Computed values

BaGaF5 (P21)
functional: DFT (r2SCAN)
ΔEf: -3.52 eV/atom